Formula	Symmetry	System	Functional	Remark	Result
Ga₃AlSbAs₃	P3m1	-	r2SCAN	-	lowest optical phonon frequency at Γ (imaginary shown as negative) 44.92 cm^-1
BN	Fmm2	+5.4% shear strain between [001] and [010]	LDA	-	lowest optical phonon frequency at Γ (imaginary shown as negative) 729.9 cm^-1
Ba₃SiSe₅	I4/mcm	-	MACE-MPA-0 (machine-learned potential)	-	lowest optical phonon frequency at Γ (imaginary shown as negative) 17.44 cm^-1
gold gallium telluride AuGaTe₂	I4̄2d	ε = +3.6% along [110], all other strain components zero	MACE-MPA-0 (machine-learned potential)	-	lowest optical phonon frequency at Γ (imaginary shown as negative) 23.76 cm^-1
WIr₂Ga intermetallic	P4/mmm	-	PET-OMat-S (machine-learned potential)	-	lowest optical phonon frequency at Γ (imaginary shown as negative) 93.15 cm^-1
ordered Al₁.₅Ga₀.₅O₃	Pc	[010] axis strained uniaxially by +2%	r2SCAN	-	lowest optical phonon frequency at Γ (imaginary shown as negative) 165.2 cm^-1; ε_∞ (isotropic average) 3.448; n_avg (long-wavelength limit, mean over directions) 1.857
ordered Ge₀.₈Sn₀.₂	R3m	-	PBEsol	-	lowest optical phonon frequency at Γ (imaginary shown as negative) 35.64 cm^-1
BaCaIrAgN	Imma	-	r2SCAN	-	lowest optical phonon frequency at Γ (imaginary shown as negative) 14.22 cm^-1
SnPtS3Te	P3m1	-	HSE06+D3(BJ)	-	lowest optical phonon frequency at Γ (imaginary shown as negative) 38.58 cm^-1
PNSe	I212121	-	PBEsol	-	lowest optical phonon frequency at Γ (imaginary shown as negative) 56.66 cm^-1; ε_∞ (isotropic average) 6.122; n_avg (long-wavelength limit, mean over directions) 2.474
MgCdSSe	P3m1	at 3 GPa	PBEsol	-	lowest optical phonon frequency at Γ (imaginary shown as negative) 23.71 cm^-1; ε_∞ (isotropic average) 5.474; n_avg (long-wavelength limit, mean over directions) 2.340
SnFBr	C2/m	-	LDA	-	lowest optical phonon frequency at Γ (imaginary shown as negative) 29.71 cm^-1
hafnium telluride Hf₃Te₂	I4/mmm	+1.5% biaxial strain parallel to (001)	rVV10	-	lowest optical phonon frequency at Γ (imaginary shown as negative) 55.76 cm^-1
half-Heusler TiIrSb	F-43m	at 2 GPa	HSE06	-	lowest optical phonon frequency at Γ (imaginary shown as negative) 203.4 cm^-1
Ti (titanium)	P6/mmm	ε = +1.5% along [0001], all other strain components zero	PBEsol	-	lowest optical phonon frequency at Γ (imaginary shown as negative) 130.2 cm^-1
In₂Ga₂S₃Se	Cm	+3% biaxial strain parallel to (100)	r2SCAN+D3(BJ)	-	lowest optical phonon frequency at Γ (imaginary shown as negative) 53.97 cm^-1
CoSn intermetallic	P2₁/m	cell parameters taken from AuSn	HSE06	-	lowest optical phonon frequency at Γ (imaginary shown as negative) 23.48 cm^-1
FeCr₂S₄ (iron chromium sulfide)	C2/m	P = 12 GPa	r2SCAN	-	lowest optical phonon frequency at Γ (imaginary shown as negative) 171.5 cm^-1
niobium silicide Nb₂Si	I4/mcm	-	r2SCAN	-	lowest optical phonon frequency at Γ (imaginary shown as negative) 141.0 cm^-1
Ti₂InC MAX phase	-	[0001] axis strained uniaxially by -2.25%	PET-OMat-S (machine-learned potential)	-	lowest optical phonon frequency at Γ (imaginary shown as negative) 68.12 cm^-1
L12 ZnPt₃	Pm3̄m	-	PBEsol	-	lowest optical phonon frequency at Γ (imaginary shown as negative) 111.5 cm^-1
Li₂TeF₆	P3̄1m	-	AM05	-	lowest optical phonon frequency at Γ (imaginary shown as negative) 57.63 cm^-1
Rh₃Co intermetallic	Pm3̄m	-	HISS	doubtful	lowest optical phonon frequency at Γ (imaginary shown as negative) 167.4 cm^-1
InGa₂BSb₃P	Cm	-	PBEsol	-	lowest optical phonon frequency at Γ (imaginary shown as negative) 25.76 cm^-1